Computed values

r²SCAN+rVV10 predicts that the Li(Cu) defect in cupric sulfide (space group P4₂/mmc) (site fraction 1/16) has a DOS within ~0.4 eV of E_F of 0.358 states/eV per atom. PBE+D3(BJ) predicts that the Al(Hg) defect in Na-Hg-Sn compound Na₂HgSn (space group F-43m) (site fraction 1/8) has a DOS within ~0.4 eV of E_F of 0.234 states/eV per atom. PBEsol gives copper diselenide (space group Pnnm) a DOS within ~0.4 eV of E_F of 0.470 states/eV per atom. PBEsol gives Cr3Si-type Zr₃Hg a DOS within ~0.4 eV of E_F of 0.792 states/eV per atom. r2SCAN predicts that the neutral Zr(Ti) defect (site 1 of 2) in zirconium titanium silicide (ZrTi₃Si₈) (space group Amm2) (36 atoms per supercell) has a DOS within ~0.4 eV of E_F of 0.254 states/eV per atom. LDA gives NbWS₂Se₂ (space group P-6m2) (remark: doubtful) a DOS within ~0.4 eV of E_F of 0.399 states/eV per atom. rSCAN gives the As(Ge) defect (site 2 of 5) in tin germanide (SnGe₇) (space group Amm2) (doped with 14.3% arsenic) a DOS within ~0.4 eV of E_F of 0.245 states/eV per atom. PBE gives the neutral V(Te) defect in Pt₂SSe₂Te (space group Cm) (36 atoms per supercell) a DOS within ~0.4 eV of E_F of 0.308 states/eV per atom. PBEsol gives the neutral Bᵢ defect in hafnium tantalum niobium nitride (Hf₂Ta₃NbN₆) (space group P-6m2) (48 atoms per supercell) a DOS within ~0.4 eV of E_F of 0.279 states/eV per atom. PBEsol gives Cu substituting for Pd in Lu2Pd2In (space group P4/mbm) (12.5% Cu) a DOS within ~0.4 eV of E_F of 0.582 states/eV per atom. PBEsol predicts that C14 zirconium dialuminide (space group P6₃/mmc) has a DOS within ~0.4 eV of E_F of 0.380 states/eV per atom. PBE+D3(BJ) predicts that the Li-Pb compound Li₃Pb (space group Fm-3m) has a DOS within ~0.4 eV of E_F of 0.308 states/eV per atom. PBEsol gives the Sb(Nb) defect (site 1 of 2) in tantalum niobium selenide (TaNb₃Se₈) (space group P2/m) (site fraction 1/6) a DOS within ~0.4 eV of E_F of 0.537 states/eV per atom. PBE gives the Al(Ge) defect in vanadium germanide (VGe₃) (space group Pm-3n) (site fraction 1/24) a DOS within ~0.4 eV of E_F of 0.613 states/eV per atom, a spin polarisation near the Fermi level of -9.98 %, a total magnetic moment per cell of 13.61 μB and a maximum atom-resolved spin moment of 1.491 μB. PBE predicts that a neutral Cr vacancy in HfNbCrN3 (space group P3m1) (24-atom cell) has a DOS within ~0.4 eV of E_F of 0.275 states/eV per atom. r2SCAN predicts that the Cd(Ga) defect in Mg-Sc-Ga compound MgSc₂Ga₂ (space group P4/mbm) (doped with 25% cadmium) (remark: doubtful: it relaxed to a cell whose proportions differ from the given one's by over 8%) has a DOS within ~0.4 eV of E_F of 0.669 states/eV per atom. optB88-vdW predicts that the neutral V(Te) defect (next to 3 Ta) in tantalum tungsten telluride (TaWTe₄) (space group P-6m2) (24 atoms per supercell) (remark: doubtful) has a DOS within ~0.4 eV of E_F of 0.378 states/eV per atom. r2SCAN predicts that the In-Sn compound InSn₃ (space group I4/mmm) has a DOS within ~0.4 eV of E_F of 0.460 states/eV per atom. MS2 gives the Mg-Au-Ga compound MgAuGa (space group P31m) a DOS within ~0.4 eV of E_F of 0.294 states/eV per atom. rev-vdW-DF2 gives a neutral Ge vacancy (next to 3 Ge and 1 Sn) in SnGe (space group P3m1) (32-atom cell) a DOS within ~0.4 eV of E_F of 0.283 states/eV per atom. PBEsol predicts that Hg substituting for Al (site 2 of 2) in D022 TiAl3 (space group I4/mmm) (1 in 27) has a DOS within ~0.4 eV of E_F of 0.476 states/eV per atom. rev-vdW-DF2 predicts that the Ga(Pb) defect in PbSiSe₃ (space group R3m) (doped with 25% gallium) has a DOS within ~0.4 eV of E_F of 0.148 states/eV per atom. optB88-vdW gives Se substituting for S in TaNbS8 (space group P422) (12.5% Se) a DOS within ~0.4 eV of E_F of 0.247 states/eV per atom. LDA predicts that TiMoS4 (space group P-6m2) (remark: doubtful) has a DOS within ~0.4 eV of E_F of 0.229 states/eV per atom. LDA predicts that the Cr-Ir compound Cr₃Ir (space group Pm-3n) has a DOS within ~0.4 eV of E_F of 1.383 states/eV per atom. PBEsol gives the Hg(Ga) defect in hafnium gallium antimonide (Hf₂GaSb₃) (space group P-4m2) (site fraction 1/4) a DOS within ~0.4 eV of E_F of 0.395 states/eV per atom. r2SCAN predicts that the O(N) defect (next to 1 Hf and 5 Ti) in hafnium titanium nitride (HfTi₃N₄) (space group Cmmm) (doped with 6.25% oxygen) has a DOS within ~0.4 eV of E_F of 0.402 states/eV per atom. PBEsol gives the Au(Pt) defect in Mg-Pt-Al compound Mg₃Pt₂Al (space group Fd-3m) (site fraction 1/8) a DOS within ~0.4 eV of E_F of 0.364 states/eV per atom. revPBE predicts that scandium monotelluride (space group P6₃/mmc) has a DOS within ~0.4 eV of E_F of 0.646 states/eV per atom. PBE predicts that the Hf(Zr) defect in zirconium mononitride (space group Immm) (25% Hf-doped, under +3% (110) epitaxial strain) has a DOS within ~0.4 eV of E_F of 0.323 states/eV per atom. PBE gives the neutral Pb(Si) defect in SnPb₂SiGe₄ (space group Amm2) (32 atoms per supercell) a DOS within ~0.4 eV of E_F of 0.154 states/eV per atom. PBEsol gives the neutral Vac(V) defect in vanadium (space group Im-3m) (32 atoms per supercell) a DOS within ~0.4 eV of E_F of 1.488 states/eV per atom.